First-principles data

formula, space group, system, functional, result
Zr5TiZn6, Cmmm, "(010) surface plane, 6.9 Å film", BEEF-vdW, work function φ 4.16 eV
BaPdGeSi2, I4mm, -, rev-vdW-DF2, enthalpy of formation -0.48 eV per atom